Computed values

Crystal  Symmetry  System  Method  Calculated direct band gap [eV]
Al₄SSe₂Te  P3m1, #156  lattice parameters set to Ga₄TeSe₂S values  DFT-LDA  1.228
CaHf₂O₆Pb  Amm2, #38  -  hybrid DFT (HSE06)  4.477